Simulation summary

## wurtzite aluminum nitride (space group P6₃mc, No. 186), Co_Al center, charge -2, spin 1, about C1 symmetry, nucleus: Al with 4 N at 1.81 to 1.92 Å, 3.15 Å from the atom with the most spin
DFT-HSE06 results
²⁷Al CQ: -7.19 MHz
EFG asymmetry parameter η: 0.20
∫(ρ↑ − ρ↓) dV over the atom's Voronoi cell: -0.002 electrons
atomic s spin population ρs (PAW sphere): 0.001 electrons